Calculated properties

At the HSE06 on r2SCAN+rVV10 geometries level, gadolinium- and titanium-doped Pca2_1 Hf0.5Zr0.5O2 with the two dopants on 12.5% and 6.25% of the cation sites respectively and 3.12% of the O sites vacant for charge compensation (cell relaxed to zero stress, single Hf13Zr13Gd4Ti2O62 SQS, lowest-energy polarization inversion path found with no imposed uniformity, 32 f.u.) (remark: not checked against measurements; the polar phase is strongly distorted) shows a switching barrier of 59.7 meV per formula unit.

At the LDA level, Al0.75Sc0.25N (wurtzite), Zn content 8.33% and Si content 8.33% of cation sites (cell relaxed to zero stress, single Al28Sc12Si4Zn4N48 SQS, lowest-energy polarization inversion path found with no imposed uniformity, 48 f.u.) (remark: not checked against measurements) shows a switching barrier of 66.6 meV per formula unit.

According to r2SCAN+rVV10, wurtzite GaN alloyed with B at 25% of the cation sites (cell relaxed to zero stress, single Ga36B12N48 SQS, lowest-energy polarization inversion path found with no imposed uniformity, 48 f.u.) (remark: not checked against measurements) has a switching barrier of 92.1 meV per formula unit.

At the r2SCAN+rVV10 level, Mg-substituted polar orthorhombic ZrO2 with Mg on 3.12% of cation sites and 1.56% of the O sites vacant to compensate it (zero external stress, single Zr31MgO63 SQS cell, concerted ferroelectric switching via tetragonal geometry) (remark: not checked against measurements) shows a switching barrier of 30.8 meV per formula unit, an energy of the reversed state relative to the start, with the dopants left in place of 8.0 meV per formula unit and a spontaneous polarization (half the charge switched along c) of 49.3 μC/cm².

At the LDA level, wurtzite ZnO with Ca on 25% of the cation sites (stress-free, one quasi-random Zn36Ca12O48 cell, lowest unconstrained path found for polarization reversal in 48 formula units) (remark: not checked against measurements) shows a switching barrier of 45.9 meV per formula unit.

According to r2SCAN, wurtzite GaN with Zr on 6.25% of the cation sites and compensating vacancies on 2.08% of the cation sites (stress-free, one quasi-random Ga44Zr3N48 cell, lowest unconstrained path found for polarization reversal in 48 formula units) (remark: not checked against measurements) has a switching barrier of 97.9 meV per formula unit.

At the HSE06 on r2SCAN+rVV10 geometries level, polar orthorhombic (Pca21) ZrO2 with Sc on 6.25% of the cation sites and F on 3.12% of the anion sites (stress-free, one quasi-random Zr30Sc2O62F2 cell, uniform polarization reversal through the tetragonal structure) (remark: not checked against measurements) shows a switching barrier of 46.2 meV per formula unit.

At the PBEsol level, polar orthorhombic (Pca21) ZrO2 with Ca on 3.12% of the cation sites and compensating vacancies on 1.56% of the O sites ((111) film at -2% biaxial strain, one quasi-random Zr31CaO63 cell, uniform polarization reversal through the tetragonal structure) (remark: not checked against measurements) shows a switching barrier of 29.9 meV per formula unit, an energy of the reversed state relative to the start, with the dopants left in place of 18.6 meV per formula unit and a spontaneous polarization (half the charge switched along c) of 52.2 μC/cm².

At the HSE06 on r2SCAN+rVV10 geometries level, polar Pca2₁ orthorhombic HfO2 ((111)-oriented film under -2% epitaxial (biaxial) strain, coherent polarization switching through the tetragonal phase) (remark: not checked against measurements) shows a switching barrier of 55.2 meV per formula unit.

At the HSE06 on r2SCAN+rVV10 geometries level, orthorhombic (oIII, Pca2_1) ZrO2 with 1.56% of its oxygen sites left vacant without charge compensation (polarization flipped uniformly in a stress-free Zr32O63 cell, polar layers and nonpolar spacers trading roles) (remark: not checked against measurements) shows a switching barrier of 39.7 meV per formula unit.

At the HSE06 on r2SCAN+rVV10 geometries level, Ba-substituted polar orthorhombic ZrO2 with Ba on 3.12% of cation sites and 1.56% of the O sites vacant to compensate it ((111)-oriented film at +3% epitaxial strain, biaxial, one Zr31BaO63 special quasirandom structure, uniform switching in which polar layers become spacers and vice versa) (remark: not checked against measurements; the band's highest image may be no saddle) shows a switching barrier of 22.2 meV per formula unit.

At the PBEsol level, ZrO2 (Pca2₁) doped with Si at 6.25% of the cation sublattice ((001) layer under equibiaxial strain of -2%, one Zr30Si2O64 special quasi-random cell, domain-wall-free switching through Pbcm with oxygen displaced across the cation layers) (remark: not checked against measurements) shows a switching barrier of 129.7 meV per formula unit, an energy of the reversed state relative to the start, with the dopants left in place of 0.9 meV per formula unit and a spontaneous polarization (half the charge switched along c) of 77.7 μC/cm².

At the PBEsol level, wurtzite GaN alloyed with Sc at 12.5% of the cation sites (cell relaxed to zero stress, single Ga42Sc6N48 SQS, lowest-energy polarization inversion path found with no imposed uniformity, 48 f.u.) (remark: not checked against measurements) shows a switching barrier of 99.5 meV per formula unit.

At the HSE06 on r2SCAN+rVV10 geometries level, Ca-substituted polar orthorhombic HfO2 with Ca on 3.12% of cation sites and 1.56% of the O sites vacant to compensate it ((001) film, -2% biaxial strain, Hf31CaO63 SQS cell, homogeneous polarization switching via the tetragonal phase) (remark: not checked against measurements) shows a switching barrier of 62.3 meV per formula unit.

According to r2SCAN+rVV10, wurtzite GaN with Sc on 37.5% of the cation sites (stress-free, one quasi-random Ga30Sc18N48 cell, lowest unconstrained path found for polarization reversal in 48 formula units) (remark: not checked against measurements) has a switching barrier of 77.3 meV per formula unit.

At the r2SCAN+rVV10 level, cation-codoped polar orthorhombic Hf0.5Zr0.5O2 containing Gd (6.25% of cation sites) and Ta (6.25% of cation sites) (cell relaxed to zero stress, single Hf14Zr14Gd2Ta2O64 SQS, lowest-energy polarization inversion path found with no imposed uniformity, 32 f.u.) (remark: not checked against measurements; its saddle is one of uniform reversal) shows a switching barrier of 43.9 meV per formula unit.